Task: estimate the r²SCAN result for rhombohedral Ta-W compound Ta<sub>2</sub>W<sub>5</sub> (space group R-3m).
Answer: density ρ 18.56 g/cm3, nearest-neighbor distance averaged over all atoms 2.754 Å, unit-cell edge length a 4.515 Å, c lattice constant 19.48 Å and avg. NN distance at the Ta site (14 neighbors) 2.955 Å

Task: estimate the r²SCAN result for tetragonal manganese rhenium gallium silicide (MnRe<sub>3</sub>Ga<sub>4</sub>Si<sub>4</sub>) (space group I4mm).
Answer: V/N 13 Å³/atom

Task: estimate the HSEsol result for monoclinic Ag<sub>2</sub>CdGeSeSTe<sub>2</sub> (space group Cm).
Answer: calculated band-gap energy 0.4 eV

Task: estimate the MS0 result for Y2RhAuAl4 (space group Amm2).
Answer: DOS within ~0.2 eV of E<sub>F</sub> 0.391 states/eV per atom

Q: What does PET-OMAD-S (machine-learned potential) give for orthorhombic CdPbSTe (space group Pmm2)?
A: The K<sub>0</sub> is 33 GPa.

Task: estimate the SevenNet-0+D3(BJ) (machine-learned potential) result for orthorhombic Ba<sub>4</sub>BiSbO<sub>8</sub> (space group Cmmm).
Answer: lowest Γ-point phonon frequency excluding acoustic modes (imaginary reported as negative) -80.24 cm⁻¹

Q: What does HSE give for orthorhombic cobalt hafnium niobium silicide (Co<sub>4</sub>HfNbSi<sub>4</sub>) (space group Cmmm)?
A: The calculated band-gap energy is 0.0 eV.

Task: estimate the PET-OMAD-S (machine-learned potential) result for GaAl3As4 (space group Cm).
Answer: θ<sub>D</sub>^el 342.9 K

Task: estimate the r2SCANh result for orthorhombic Al<sub>3</sub>B<sub>2</sub>Sb<sub>5</sub> (space group Imm2).
Answer: calculated direct gap E<sub>g</sub>,dir 1.029 eV

Q: What does PET-MAD-S 1.6 (machine-learned potential) give for tetragonal vanadium molybdenum carbide (V<sub>4</sub>MoC<sub>4</sub>) (space group I4/m)?
A: The E<sub>f</sub> is -0.6 eV atom⁻¹.

Task: estimate the HSE result for hexagonal CaHOBr (space group P6<sub>3</sub>mc).
Answer: calculated direct gap E<sub>g</sub>,dir 5.684 eV

Q: What does vdW-DF3-opt1 give for orthorhombic Al<sub>3</sub>As<sub>2</sub>Sb (space group Imm2) (remark: doubtful: it includes the strain energy of another functional's geometry)?
A: The E<sub>f</sub> is -0.4 eV atom⁻¹.